crystal	symmetry	functional	remark	result	measured
MgTi3C	Pm-3m	r2SCAN	-	net moment 0.00 μB per atom	-
CsInCl2	R-3m	r2SCAN+rVV10	-	calculated band gap 2.84 eV	-
Sr2SbBr	R-3m	r2SCAN	-	density 4.23 g/cm³; energy above competing phases 31 meV/atom	-
SmCrO3	Imma	PBE	-	density 7.27 g/cm³	SmCrO3 (perovskite, Pnma): density 7.352 g/cm³ (from unit-cell volume)
KYO2	R-3m	r2SCAN	-	bulk modulus 89 GPa	-
Th2Re3Mn	P63/mmc	r2SCAN	-	largest atomic moment 3.65 μB; magnetisation 0.00 T; size of the spin polarisation at Fermi level 0.0 %; lead of parallel spins over the best other order -121 meV per magnetic atom	-
LuAP	C2/m	HSE06	-	net moment 0.00 μB per atom	-
B2 MnZn	-	r2SCAN, by a search for non-collinear orders	-	net moment with spins free to turn 2.29 μB per formula unit	-
AgFeBr4	P-42c	a study of an altermagnet's splitting in HSE06 (with r2SCAN+U+rVV10's k-mesh correction)	from a coarse k-mesh	mean altermagnetic splitting in HSE06 0.054 eV	-
CH3NH3Br2	P-1	r2SCAN+D4	-	density 2.29 g/cm³; energy above competing phases 73 meV/atom	-
copper(I) tetrabromoaluminate	P-42c	r2SCAN	-	shear modulus 8 GPa; Young's modulus 20 GPa	-
KPd2Te3	R-3m	HSE06	-	calculated band gap 0.52 eV	-